AuPt2Zn (P4/mmm) by PBEsol (remark: without LO-TO splitting) → highest optical phonon frequency at Γ 188 cm⁻¹